Computed values

formula & space group & case & functional & remark & result \\
\hline
zincite (zinc oxide) & - & vacancy–Sn defect pair (V_Zn–Sn_Zn), lowest-energy structure taken separately for each charge & HSE06 & not checked against measurements & change in formation energy at a hydrostatic volume change of +1.5% (charge +1, Fermi level at the valence band top) -158 meV; change in formation energy at -2% biaxial strain in the (001) plane (charge +1, Fermi level at the valence band top) 379 meV; change in formation energy at +2% biaxial strain in the (001) plane (charge +1, Fermi level at the valence band top) -451 meV; change in formation energy at -1% strain under uniaxial stress along [100] in the most favourable orientation (charge +1, Fermi level at the valence band top) 70 meV; change in formation energy at +1% strain under uniaxial stress along [100] in the most favourable orientation (charge +1, Fermi level at the valence band top) -48 meV \\
beta-Ga2O3 & C2/m & C on O's site next to interstitial H, on the O site with 3 Ga neighbours at a mean 1.91 Å, net spin 1 μB at charge +2 and 0 μB at charge +1, in a metastable form at charge +1 & r2SCAN & it has rearranged away from the named sites; one charge is never the lowest (negative U); such energies were too low in their lab check & vertical emission energy if radiative (electron capture at charge +2) 0.10 eV \\
pristine molybdenum (110) substrate & - & P atom (bonded to 3 O and C) of intact adsorbed BuPO3H2, surface concentration Γ = 0.65 nm⁻² & PBEsol ΔSCF on r2SCAN+rVV10 geometries & its lab check passed, but had no case like this & core-level P 2p3/2 binding energy (from the Fermi level, calibrated to one measured line) 134.09 eV \\
amorphous indium gallium oxide with an atomic In:Ga ratio of 1:1 & - & O atom (bonded to 3 In and 1 Ga; 2.42 Å from the defect) at an O vacancy (charge 0; the missing O was bonded to 1 In and 2 Ga; nearest metals In at 1.5 Å, Ga at 1.8 Å, Ga at 2.5 Å, Ga at 3.0 Å and Ga at 3.6 Å) & r2SCAN & not checked against measurements; a learned potential made the glass; with the core hole its sign may differ & initial-state O 1s binding-energy shift (relative to its element's mean in the defect-free film) 0.61 eV; initial-state O 1s binding-energy shift (relative to the same atom without the defect) 0.44 eV \\
HfSiO4 (hafnium silicate) & I41/amd, #141 & Ta at an interstitial site, each chemical potential set to the energy per atom of the pure element & r2SCAN with HSE06 band edges & a lower state may be missing; an unsure finite-size correction; not checked against measurements & formation energy with Fermi level in mid gap 6.00 eV; most stable charge with Fermi level in mid gap 3 e \\
zero-bias MIM junction of FE Hf0.5Zr0.5O2(001) (Pca2_1) with Zr(0001) on both sides & - & 8 cation planes thick, ordered alloy, hcp Zr strained to fit the film, abrupt single-domain model, polarization counted from cubic fluorite, polarized from bottom to top, with one O moved from the film's outermost layer into the electrode at the top interface, one per 79 Å², neutral cell, planes counted from the interface that the polarization points away from & r2SCAN+rVV10 & not checked against measurements; the electrode is strained by up to 6.6%; an electrode reconstructed & density of states at the Fermi level in cation plane 7 0.032 per eV per cation; density of states at the Fermi level in cation plane 8 0.29 per eV per cation \\
O2 adsorbed on fluorinated rutile GeO2(110), with 5.6 terminal F and 5.6 bridging F per nm² & - & coverage 0.93 per nm², intact & ωB97M-V//r2SCAN+rVV10 & not checked against measurements; depends on the slab's thickness & adsorption energy (negative if bound) -0.12 eV \\
zircon-type ZrSiO4 & - & silicon–oxygen divacancy (V_Si–V_O), charge -3, spin 1/2, about Cs symmetry, nucleus: O with 2 Zr at 1.92 to 2.00 Å, 4.57 Å from the atom with the most spin & HSE06 & - & isotropic ¹⁷O hyperfine coupling a -2.25 MHz; axial ¹⁷O hyperfine coupling b (A∥ = a + 2b) -2.47 MHz; quadrupole coupling eQVzz/h of ¹⁷O 1.29 MHz; field-gradient asymmetry η 0.01; net spin on the atom (in its Voronoi cell) 0.032 electrons; net p spin on the atom (in its PAW sphere) 0.009 electrons \\
hydroxylated (-111)-oriented monoclinic HfO2 surface with 2.3 × 10¹⁴ terminal and 2.3 × 10¹⁴ bridging OH per cm² & - & band of the symmetric Ga-C stretch of CH2 bonded to C and Ga (2 modes per cell) at the reacting site after the step O-H* + GaEt3 → O-GaEt2* + C2H6, 1.3 nm² supercell & r2SCAN+rVV10 & such values missed their lab check in r2SCAN+rVV10; the product may have lower forms; less sure, as it couples to atoms that were held & harmonic wavenumber (intensity-weighted mean) 504 cm-1; harmonic wavenumber with D in place of H 463 cm-1 \\
Al3Hf & I4/mmm, #139 & free-standing (112) slab, 3.05 nm thick,, D022 structure, 13 atomic planes, 300 K, transport direction [11-1], partitioned by projection onto atom-centred spheres & r2SCAN & - & share of the ballistic conductance (layer 1 from the top, Al/Hf) 12.8 %; share of the ballistic conductance (layer 2 from the top, Al/Hf) 6.5 %; share of the ballistic conductance (layer 3 from the top, Al/Hf) 6.3 %; share of the ballistic conductance (layer 4 from the top, Al/Hf) 6.7 %; share of the ballistic conductance (layer 5 from the top, Al/Hf) 7.1 %; share of the ballistic conductance (layer 6 from the top, Al/Hf) 7.1 % \\
vacant oxygen site near the boundary between the Al2O3 overlayer and gallium-terminated GaAs(001) & - & 0.1 Å into the amorphous Al2O3 from interface 2, the lower cation-terminated (001) face of GaAs against Al2O3, at a site bonded to 1 Al + 2 Ga, Fermi level at the VBM of GaAs, against O2 molecules & r2SCAN & one site in one model; not checked against measurements & formation energy (charge +1) 4.79 eV; formation energy (charge 0) 4.37 eV; formation energy (charge -1) 5.55 eV; formation energy (charge -2) 6.94 eV \\
In substituting for Cu at the Σ5 (310)[001] symmetric tilt grain boundary in θ-CuAl2 & - & one solute per 0.91 nm² of boundary area & PBEsol & not checked against measurements & segregation energy from a substitutional site in bulk CuAl2 (negative if bound) (most stable site) -0.20 eV \\
β-Si3N4(0001) (NH2: 6.0 nm⁻², NH: 6.0 nm⁻²) & - & band of the less bonded N-H stretch of hydrogen-bonded NH2 bonded to Hf and Si (one mode per cell) at the reacting site before the step N-HfCl2(NH2)* + NH3 → N-HfCl(NH2)2* + HCl (earlier: HfCl4 binds at N-H and loses Cl as HCl, then NH3 replaces the grafted group's Cl with NH2, releasing HCl), 1.5 nm² supercell & PBEsol & not checked against measurements & infrared intensity (per cell, field normal to the surface) 15 km/mol \\
gaseous Nb(iPr)Cl4⁻ & - & doublet, anion of: tetrachloro(isopropyl)niobium & ωB97X-D3(BJ) & - & Hirshfeld charge on the Nb atom 0.58 e; Hirshfeld charge on the isopropyl ligand -0.27 e; least positive Hirshfeld charge on one Cl atom -0.37 e; most positive Hirshfeld charge on one Cl atom -0.30 e; Hirshfeld spin population on the Nb atom 0.82; Hirshfeld spin population on the isopropyl ligand 0.02 \\
alpha-alumina & - & N–Ga defect pair (N_O–Ga_Al), charge -1, C1 symmetry, atom: the defect's N, with 3 Al and 1 Ga as neighbours & r2SCAN & - & single-atom (Einstein) wavenumber (stiffest axis, with all other atoms held) 877 cm-1; single-atom (Einstein) wavenumber (middle axis, with all other atoms held) 782 cm-1; single-atom (Einstein) wavenumber (softest axis, with all other atoms held) 565 cm-1 \\
amorphous Ga-Zn oxide (Ga:Zn = 1:5) & - & O atom (bonded to 1 Ga and 2 Zn; to 1 Ga and 3 Zn without the defect; 2.91 Å from the defect) at an O vacancy (charge +2; the missing O was bonded to 4 Zn; nearest metals Zn at 1.9 Å, Zn at 2.0 Å, Zn at 2.3 Å, Zn at 2.4 Å and Ga at 2.9 Å) & LAK on r2SCAN geometries & such values missed their lab check; a learned potential made the glass & quadrupole coupling C_Q of ¹⁷O 4.43 MHz \\